Computed values

At the r²SCAN level, near-interfacial O_i defect in an a-Al2O3/a-InGaZn4O7 stack (z = 5.4 Å into a-Al2O3 (z = 0 at interface 2), nearest bonded atoms 1 O at q = +2 and 4 Al at q = -2) (remark: one site in one model; one charge is only metastable; the glass itself may hold the carrier; the defect moves or rebonds away from this site; the same calculation in HSE06 missed its lab check) shows a (+1/0) charge transition level above the VBM of amorphous InGaZn4O7 of -0.05 eV.